When a neutral Au-site vacancy (V_Au) in Au-Cu-Sn compound AuCu4Sn in F-43m, cubic (24 atoms per supercell) is calculated with r2SCAN, the density of states within about 0.4 eV of the Fermi energy is 0.370 states/eV per atom. When the Ti-Co-Al compound Ti4CoAl3 in Cm, monoclinic is calculated with HSE06, the density of states within about 0.4 eV of the Fermi energy is 0.565 states/eV per atom.